{"formula": "NaMoTeO6", "sg": "P-31c", "xc": "r²SCAN", "mh (∥ ab) [m_e]": 1.7}
{"formula": "K2TlUS4", "sg": "P2/m", "xc": "r2SCAN+rVV10", "valence-band hole effective mass at an angle of 8° to c [m_e]": 0.53, "hole effective mass along the b axis [m_e]": 1.2, "hole effective mass at 8° from the a* axis [m_e]": 4.7}
{"formula": "FeIn2SbO7", "sg": "Imma", "xc": "r2SCAN+U", "mh* along a [m_e]": 2.1, "hole effective mass along the b axis [m_e]": 2.4, "hole eff. mass (c direction) [m_e]": 49}
{"formula": "Sm3MnGaS7", "sg": "P63", "xc": "r²SCAN", "mh (∥ ab) [m_e]": 2.4, "hole eff. mass (c direction) [m_e]": 2.1}
{"formula": "KYVCl6", "sg": "P-31c", "xc": "r2SCAN+U+rVV10", "mh (∥ ab) [m_e]": 44, "hole eff. mass (c direction) [m_e]": 48}
{"formula": "mullite-type BiMn2O5", "xc": "r2SCAN+U", "hole effective mass along the b axis [m_e]": 1.3, "hole eff. mass (c direction) [m_e]": 7.2}
{"formula": "Pb2HgO2Br2", "sg": "C2/m", "xc": "r2SCAN+rVV10", "valence-band hole effective mass at an angle of 22° to the reciprocal axis c* [m_e]": 0.81, "m*h (∥ [10−1]) [m_e]": 1.1, "hole effective mass along the b axis [m_e]": 1.1}
{"formula": "Sr5(AsO4)3Cl", "sg": "P63/m", "xc": "r²SCAN", "mh (∥ ab) [m_e]": 6.2, "hole eff. mass (c direction) [m_e]": 6.8}
{"formula": "RbPuTe2", "sg": "P63/mmc", "xc": "r2SCAN+rVV10", "mh (∥ ab) [m_e]": 0.28, "hole eff. mass (c direction) [m_e]": 16}
{"formula": "CsAlThS4", "sg": "P21/m", "xc": "r2SCAN+rVV10", "hole effective mass along the b axis [m_e]": 0.29, "mh* along a [m_e]": 3.0}
{"formula": "MoO(HSO4)(SO4)", "sg": "P21/c", "xc": "r2SCAN+U+rVV10", "hole effective mass along the b axis [m_e]": 26}
{"formula": "Na4AlSbO6", "sg": "C2", "xc": "r²SCAN", "hole effective mass at 9° from [10−1] [m_e]": 8.0, "hole effective mass at 14° from [101] [m_e]": 11, "hole effective mass along the b axis [m_e]": 15}
{"formula": "Sr2Zn2Sb3", "sg": "C2/m", "xc": "r2SCAN+rVV10", "hole effective mass along the b axis [m_e]": 0.14, "valence-band hole effective mass at an angle of 19° to the reciprocal axis c* [m_e]": 0.50, "mh* (19° from a) [m_e]": 2.9}
{"formula": "CsAg2InCl6", "sg": "R3", "xc": "r2SCAN+rVV10", "mh (∥ ab) [m_e]": 3.8, "hole eff. mass (c direction) [m_e]": 1.7}
{"formula": "Li4CuH5", "sg": "R-3m", "xc": "r²SCAN", "mh (∥ ab) [m_e]": 0.68, "hole eff. mass (c direction) [m_e]": 1.2}
{"formula": "YSbO2S", "sg": "P21/m", "xc": "r²SCAN", "valence-band hole effective mass at an angle of 12° to the reciprocal axis c* [m_e]": 0.43, "hole effective mass along the b axis [m_e]": 1.7, "mh* (12° from a) [m_e]": 3.8}
{"formula": "GdNpPO", "sg": "Pmc21", "xc": "r²SCAN", "hole effective mass along the b axis [m_e]": 0.88, "hole eff. mass (c direction) [m_e]": 1.1, "mh* along a [m_e]": 2.6}
{"formula": "Tl2TbBiSe4", "sg": "P2/m", "xc": "r2SCAN+rVV10", "valence-band hole effective mass at an angle of 7° to the reciprocal axis c* [m_e]": 0.24, "hole mass transverse to that direction [m_e]": 0.49}
{"formula": "NaInGeSe4", "sg": "I-4", "xc": "r2SCAN+rVV10", "mh (∥ ab) [m_e]": 1.7, "hole eff. mass (c direction) [m_e]": 1.5}
{"formula": "digallium pentatelluride (Ga2Te5)", "sg": "C2/m", "xc": "r2SCAN+rVV10", "hole effective mass along the b axis [m_e]": 0.18, "valence-band hole effective mass at an angle of 21° to c [m_e]": 0.48, "hole effective mass at 21° from the a* axis [m_e]": 2.4}
{"formula": "NaYSe2", "sg": "R-3m", "xc": "r2SCAN+rVV10", "mh (∥ ab) [m_e]": 0.62, "hole eff. mass (c direction) [m_e]": 2.4}
{"formula": "Li2TbSbS4", "sg": "P2/m", "xc": "r²SCAN", "valence-band hole effective mass at an angle of 14° to c [m_e]": 0.18, "hole effective mass at 14° from the a* axis [m_e]": 0.68, "hole effective mass along the b axis [m_e]": 1.0}
{"formula": "RbVCl3", "sg": "P63/mmc", "xc": "r2SCAN+U+rVV10", "mh (∥ ab) [m_e]": 11, "hole eff. mass (c direction) [m_e]": 8.4}
{"formula": "C18H20N2Se2", "sg": "P-1", "xc": "r2SCAN+rVV10", "mh* (8° from b) [m_e]": 0.77, "hole effective mass at 8° from the a* axis [m_e]": 1.7, "valence-band hole effective mass at an angle of 3° to the reciprocal axis c* [m_e]": 10}